First-principles data

1. half-Heusler TiIrSb (space group F-43m, #216): r2SCAN meta-GGA volume 19 Å^3/atom
2. WMo3N2 (space group Imm2, #44): DFT (PBE) volume 12 Å^3/atom
3. HfTiSi2 (space group R-3m, #166): PET-OMAD-S (machine-learned potential) (remark: doubtful: it relaxed to a cell whose proportions differ from the given one's by over 8%) volume 17 Å^3/atom
4. W6Mo (space group P-1, #2): PET-OMat-S (machine-learned potential) volume 16 Å^3/atom